- RbNaSe in P4/nmm: GGA-PBEsol bulk modulus B_0 21 GPa
- ordered Ga0.5Al0.5Te in P-6m2, hexagonal: DFT-LDA bulk modulus B_0 27 GPa
- RuRhP in F-43m, cubic: SevenNet-l3i5 (machine-learned potential) (remark: without LO-TO splitting) ω_max(Γ) 226 cm^-1
- Si5CGe4 in R3m, rhombohedral: DFT-LDA (remark: doubtful: it includes the strain energy of another functional's geometry) E_form 0.23 eV atom⁻¹
- ScRhNiZn in F-43m, cubic: GGA-PBEsol average electron speed at the Fermi level 3.425 10⁵ m/s, Hill shear modulus 36.93 GPa, modulus of elasticity (Hill average) 102.7 GPa, stiffness matrix element C11 171.1 GPa, stiffness matrix element C12 148.8 GPa, stiffness matrix element C44 77.42 GPa
- PbSi4O9 in C2, monoclinic: MACE-MPA-0 (machine-learned potential) (remark: without LO-TO splitting) ω_max(Γ) 1010 cm^-1
- δ′-NbN in P63/mmc, at 5 GPa: mBEEF average DOS within approximately ±0.2 eV of the Fermi level 0.183 states/eV per atom, average electron speed at the Fermi level 4.768 10⁵ m/s
- Sr2HfS4 in Pbam, orthorhombic, uniaxial strain ε = -0.5% along [010]: r²SCAN calculated min. direct gap 1.848 eV